{"formula": "beta-sodium azide", "xc": "mBJ", "electron effective mass [m_e]": 2.01}
{"formula": "Ga1 N2 Y1", "sg": "P4̄m2", "xc": "PBEsol", "electron effective mass [m_e]": 0.22}
{"formula": "zinc-blende AlAs", "sg": "F-43m", "case": "-0.8% biaxial strain in the (111) plane", "xc": "r²SCAN", "electron effective mass [m_e]": 0.32, "measured": "unstrained AlAs (zinc blende, F-43m): electron mass 0.71 m_e (density-of-states)"}
{"formula": "rock-salt calcium monotelluride", "xc": "r²SCAN", "electron effective mass [m_e]": 0.37}
{"formula": "B1 zinc monoxide", "case": "at 6 GPa", "xc": "PBEsol", "electron effective mass [m_e]": 0.19, "measured": "ZnO (wurtzite, P63mc) at ambient pressure: electron mass 0.27 m_e"}
{"formula": "B8P7N", "sg": "P3m1", "xc": "PBEsol", "electron effective mass [m_e]": 0.52}
{"formula": "Ag1 C1 N1 O1", "sg": "R3m", "case": "fixed NaNCO cell", "xc": "r²SCAN", "electron effective mass [m_e]": 0.63}
{"formula": "rutile SnO2", "sg": "P42/mnm", "case": "-1.6% biaxial strain in the (001) plane", "xc": "LDA", "electron effective mass [m_e]": 0.19, "measured": "unstrained SnO2 (P42/mnm): electron mass 0.3 m_e (density-of-states)"}
{"formula": "Cs2AgSbCl6 double perovskite", "sg": "Fm-3m", "xc": "MS2", "electron effective mass [m_e]": 0.36}
{"formula": "BaBr2", "sg": "Pnma", "case": "on the lattice of BaCl2", "xc": "SCAN", "electron effective mass [m_e]": 0.55}
{"formula": "ScAlN2", "sg": "P-4m2", "xc": "PBE", "electron effective mass [m_e]": 0.63}
{"formula": "ordered Sc₀.₅In₀.₅N", "sg": "R3̄m", "case": "[0001]–[11̄00] shear strain: +3.6%", "xc": "PBE", "electron effective mass [m_e]": 0.70}
{"formula": "rock-salt barium monoselenide", "sg": "Fm3̄m", "xc": "optB88-vdW", "electron effective mass [m_e]": 0.39}
{"formula": "ordered Cs₀.₂₅K₀.₇₅H", "sg": "Pm3̄m", "xc": "LDA", "electron effective mass [m_e]": 0.48}
{"formula": "HfSnS4", "sg": "I-4", "xc": "PBE", "remark": "doubtful: it relaxed to a cell whose proportions differ from the given one's by over 8%", "electron effective mass [m_e]": 0.63}
{"formula": "rock-salt BaTe", "sg": "Fm-3m", "case": "+2% biaxial strain in the (110) plane, other dimensions held", "xc": "PBE+D3(BJ)", "remark": "doubtful", "electron effective mass [m_e]": 0.30}
{"formula": "zinc-blende InP", "sg": "F-43m", "case": "-3% uniaxial strain along [001]", "xc": "rev-vdW-DF2", "remark": "doubtful: the gap is so narrow that the bands may be inverted", "electron effective mass [m_e]": 0.03, "measured": "unstrained InP (F-43m): electron mass 0.075 m_e (300 K)"}
{"formula": "B2NP", "sg": "P-4m2", "case": "-0.5% biaxial strain in the (001) plane", "xc": "r²SCAN", "electron effective mass [m_e]": 0.32}
{"formula": "vacancy-ordered double perovskite cesium hexachlorostannate(IV)", "sg": "Fm3̄m", "xc": "AM05", "electron effective mass [m_e]": 0.67}
{"formula": "pyrite-type MgSe₂", "xc": "BLYP", "electron effective mass [m_e]": 0.69}
{"formula": "lithium zirconium nitride", "sg": "P3̄m1", "case": "(0001)-plane biaxial strain: -1.6%", "xc": "PBEsol", "electron effective mass [m_e]": 0.63}
{"formula": "calcium difluoride", "sg": "Fm3̄m", "xc": "WC", "electron effective mass [m_e]": 0.54}
{"formula": "C1 Na1 O1 P1", "sg": "R3m", "xc": "r²SCAN", "electron effective mass [m_e]": 1.42}
{"formula": "Al1 Ca1 H1 Si1", "sg": "P3m1", "case": "fixed SrAlSiH cell", "xc": "PBEsol", "remark": "doubtful: the gap is so narrow that the bands may be inverted", "electron effective mass [m_e]": 0.24}
{"formula": "cesium hexafluorobromate(V)", "sg": "R3̄", "xc": "r²SCAN", "remark": "doubtful", "electron effective mass [m_e]": 3.15}
{"formula": "PbSb2O6-type strontium metaantimonate", "sg": "P3̄1m", "xc": "PBE+D3(BJ)", "electron effective mass [m_e]": 0.41}
{"formula": "barium triselenide", "sg": "P4̄2₁m", "xc": "LDA", "electron effective mass [m_e]": 0.34}
{"formula": "zinc-blende carborundum", "xc": "PBEsol", "electron effective mass [m_e]": 0.29, "measured": "electron mass 0.32 m_e (3C, conductivity)"}
{"formula": "Ge1 Pt1 Zr1", "sg": "F4̄3m", "xc": "PBEsol", "electron effective mass [m_e]": 1.10}
{"formula": "rock-salt strontium monosulfide", "sg": "Fm3̄m", "xc": "vdW-DF-cx", "electron effective mass [m_e]": 0.38}
{"formula": "Al2 Ga1 P3", "sg": "I4̄m2", "case": "+0.8% strain applied along the [001] axis", "xc": "LDA", "electron effective mass [m_e]": 0.33}
{"formula": "ScGaN2", "sg": "P3m1", "case": "+2% biaxial strain in the (0001) plane", "xc": "PBE", "electron effective mass [m_e]": 0.18}